DFT results

Mg4Zn3O7 (Cm), +3% uniaxial strain along [001], other dimensions held
functional: DFT (LDA)
remark: doubtful
reciprocal of the direction-averaged inverse hole effective mass: 1.087 m0

YLaSi2O7 (C2)
functional: DFT-PBE
remark: doubtful
reciprocal of the direction-averaged inverse hole effective mass: 2.342 m0

SnSiO4 (C2), at 4 GPa
functional: PBE+D3(BJ)
remark: doubtful
reciprocal of the direction-averaged inverse hole effective mass: 3.515 m0

HfSnSi2O8 (I-4m2)
functional: LAK
reciprocal of the direction-averaged inverse hole effective mass: 2.362 m0

Cd$_{2}$ZnF$_{6}$ (Immm, #71)
functional: DFT-PBEsol
remark: doubtful
reciprocal of the direction-averaged inverse hole effective mass: 3.436 m0

BeZnSeTe (P3m1)
functional: DFT-PBEsol
reciprocal of the direction-averaged inverse hole effective mass: 0.291 m0

PbGeO$_{3}$ (R32, #155)
functional: DFT-PBE
reciprocal of the direction-averaged inverse hole effective mass: 0.802 m0

HfTi3O8 (C2/m), -0.75% uniaxial strain along [001]
functional: WC
reciprocal of the direction-averaged inverse hole effective mass: 2.669 m0

HfO$_{2}$ (Pca2$_{1}$, #29), at 10 GPa
functional: DFT-PBEsol
reciprocal of the direction-averaged inverse hole effective mass: 1.931 m0

ScAlO$_{3}$ (R3c, #161)
functional: DFT-PBEsol
reciprocal of the direction-averaged inverse hole effective mass: 1.085 m0
Hill shear modulus: 103.3 GPa
Young's modulus (Voigt–Reuss–Hill average): 262.3 GPa
elastic stiffness constant C$_{11}$: 382.5 GPa
elastic stiffness constant C$_{12}$: 177.4 GPa
measured: ScAlO3 (perovskite, Pnma): shear modulus = 140 GPa (isotropic aggregate)

Ga$_{4}$Se$_{3}$S (P3m1, #156), +2% biaxial strain in the (0001) plane
functional: PBE+D3(BJ)
reciprocal of the direction-averaged inverse hole effective mass: 0.196 m0
energy relative to the unstrained structure: 6.129 meV atom⁻¹
mean in-plane normal stress in the tension-positive convention: 2.130 GPa

ZrSi$_{2}$O$_{6}$ (C222, #21), at 4.5 GPa
functional: LAK
remark: doubtful
reciprocal of the direction-averaged inverse hole effective mass: 1.774 m0

YSc$_{2}$In$_{2}$N$_{5}$ (Imm2, #44), +2% biaxial strain in the (001) plane, other dimensions held
functional: DFT (LDA)
remark: doubtful
reciprocal of the direction-averaged inverse hole effective mass: 0.332 m0

MgCdGe$_{2}$O$_{4}$ (Pm, #6), on the lattice of MgCdSn2O4
functional: DFT-PBE
reciprocal of the direction-averaged inverse hole effective mass: 1.059 m0

cubic double perovskite Ba$_{2}$BiTaO$_{6}$, +1.5% uniaxial strain along [001], other dimensions held
functional: DFT-PBEsol
reciprocal of the direction-averaged inverse hole effective mass: 0.363 m0

AlB5N6 (R32), -1% biaxial strain in the (0001) plane
functional: PBE+D3(BJ)
reciprocal of the direction-averaged inverse hole effective mass: 0.993 m0
energy relative to the unstrained structure: 6.194 meV atom⁻¹
mean in-plane normal stress in the tension-positive convention: -10.50 GPa

W3MoSe8 (Pmm2)
functional: SCAN
reciprocal of the direction-averaged inverse hole effective mass: 0.907 m0

LaScO$_{3}$ (P3m1, #156), at 8 GPa
functional: DFT-r2SCAN
remark: doubtful
reciprocal of the direction-averaged inverse hole effective mass: 2.174 m0

Cd$_{3}$ZnS$_{3}$Se (Pm, #6), +2.25% uniaxial strain along [010]
functional: DFT (LDA)
reciprocal of the direction-averaged inverse hole effective mass: 0.337 m0
energy relative to the unstrained structure: 1.825 meV atom⁻¹
tension-positive uniaxial stress: 1.116 GPa

Li$_{2}$BiNbO$_{6}$ (R-3, #148), +0.5% biaxial strain in the (0001) plane
functional: DFT-PBE
remark: doubtful
reciprocal of the direction-averaged inverse hole effective mass: 2.266 m0

ordered Al0.5In0.5GaO3 (P-3m1, #164), -0.75% equibiaxial strain in (10-10)
functional: DFT-PBEsol
remark: doubtful
reciprocal of the direction-averaged inverse hole effective mass: 1.738 m0

SnGe$_{4}$Te$_{5}$ (Cm, #8)
functional: TPSS
reciprocal of the direction-averaged inverse hole effective mass: 0.055 m0

Ca$_{2}$SnTiO$_{6}$ (P4/mmm, #123)
functional: DFT-PBE
remark: doubtful
reciprocal of the direction-averaged inverse hole effective mass: 1.246 m0

In2Al3P3As2 (R3m), +1.6% biaxial strain in the (0001) plane
functional: DFT-PBEsol
reciprocal of the direction-averaged inverse hole effective mass: 0.228 m0
energy relative to the unstrained structure: 5.543 meV atom⁻¹
mean in-plane normal stress in the tension-positive convention: 2.349 GPa

defect chalcopyrite ZnGa$_{2}$Se$_{4}$
functional: DFT-PBEsol
reciprocal of the direction-averaged inverse hole effective mass: 0.264 m0

w-BN (P6$_{3}$mc, #186), +1.6% biaxial strain in the (11-20) plane
functional: GFN1-xTB (tight binding)
reciprocal of the direction-averaged inverse hole effective mass: 0.990 m0
energy relative to the unstrained structure: 9.260 meV atom⁻¹
mean in-plane normal stress in the tension-positive convention: 15.29 GPa

ScPb$_{2}$TaO$_{6}$ (Pmm2, #25), +2% biaxial strain in the (001) plane
functional: DFT (LDA)
reciprocal of the direction-averaged inverse hole effective mass: 0.693 m0

GeSi3 (P2/m), +0.5% uniaxial strain along [100]
functional: GLLB-SC
reciprocal of the direction-averaged inverse hole effective mass: 0.222 m0

Pb3HgS4 (P3m1)
functional: DFT-PBEsol
reciprocal of the direction-averaged inverse hole effective mass: 0.637 m0

β-Li2SO4 (P21/c), -1.5% uniaxial strain along [010]
functional: DFT-r2SCAN
remark: doubtful
reciprocal of the direction-averaged inverse hole effective mass: 6.092 m0

cubic RbPbCl$_{3}$, at 0.5 GPa
functional: DFT-r2SCAN
reciprocal of the direction-averaged inverse hole effective mass: 0.197 m0

Sc$_{4}$InB$_{2}$N$_{7}$ (Cm, #8), -0.5% biaxial strain in the (001) plane
functional: DFT-PBE
reciprocal of the direction-averaged inverse hole effective mass: 0.609 m0
energy relative to the unstrained structure: 0.506 meV atom⁻¹
mean in-plane normal stress in the tension-positive convention: -1.199 GPa